AlF3(01−12)/V(110) interface by r2SCAN+rVV10 with HSE06 band edges => electron injection barrier 3.22 eV
Pm-3m VRh3(110) on P-3m1 La2O3(0001) by r2SCAN+rVV10 with HSE06 band edges (remark: this method failed a lab check: a barrier's change between two metals on one substrate) => electron injection barrier 1.90 eV, hole injection barrier 3.37 eV
Sr2TiO4(001)/Sn(100) interface by r2SCAN+rVV10 with HSE06 band edges => electron injection barrier 0.503 eV
InAlAs2(110) contacted by Re by r2SCAN with HSE06 band edges (remark: this method failed a lab check: a barrier's change between two contacts on one III–V crystal; this method failed a lab check: a barrier's change between two nitrides or other such compounds on Si or Ge) => electron injection barrier 0.287 eV, hole injection barrier 1.07 eV
MoSi2 on CdZnTe2(001) by r2SCAN with HSE06 band edges (remark: this method failed a lab check: a barrier's change between two contacts on one III–V crystal; this method failed a lab check: a barrier's change between two nitrides or other such compounds on Si or Ge) => electron injection barrier 0.726 eV, hole injection barrier 0.750 eV
Nb5Si3 on SiGe(001) by r2SCAN with HSE06 band edges => electron injection barrier 0.468 eV, hole injection barrier 0.566 eV
Fm-3m Au(110)/P4_2/mbc SeO2(100) by r2SCAN+rVV10 with HSE06 band edges (remark: this method failed a lab check: a barrier's change between two metals on one substrate) => electron injection barrier 1.97 eV, hole injection barrier 3.05 eV
Fm-3m NdSe(100)/Imma BaPbO3(100) by r2SCAN+rVV10 with HSE06 band edges (remark: this method failed a lab check: a barrier's change between two metals on one substrate; 4f levels left out) => electron injection barrier -1.31 eV, hole injection barrier 1.83 eV
Fm-3m Al(100)/Fm-3m Rb2S(111), lattice match 2 by r2SCAN+rVV10 with HSE06 band edges (remark: this method failed a lab check: a barrier's change between two metals on one substrate) => electron injection barrier 2.45 eV, hole injection barrier 0.506 eV
P6_3/mmc Ta2AlC(0001)/P2_13 ZrOS(110) by r2SCAN+rVV10 with HSE06 band edges (remark: this method failed a lab check: a barrier's change between two metals on one substrate) => electron injection barrier 0.792 eV, hole injection barrier 2.69 eV
R-3m PdCoO2(01-12)/Pm-3m Mg3NF3(100) by r2SCAN+rVV10 with HSE06 band edges (remark: this method failed a lab check: a barrier's change between two metals on one substrate) => electron injection barrier 3.02 eV, hole injection barrier 2.47 eV
P-3m1 Ti2O(10-10)/Pnma Ca2Si(100) by r2SCAN+rVV10 with HSE06 band edges (remark: this method failed a lab check: a barrier's change between two metals on one substrate) => electron injection barrier -0.0585 eV, hole injection barrier 0.735 eV